DFT results

r²SCAN on HSE06 geometries run on monoclinic ZrO2 in P21/c, Cl on O's site next to Mg on Zr's site, charge 0, spin 1/2, on the O site with 3 Zr at a mean 2.09 Å, about C1 symmetry, nucleus: Zr with 6 O at 2.05 to 2.25 Å and 1 Cl at 2.67 Å, 5.1 Å from the atom with the most spin (remark: this charge is never the stable one) finished: CQ(⁹¹Zr) = -44.1 MHz, net unpaired spin inside the atomic Voronoi polyhedron = 0.008 electrons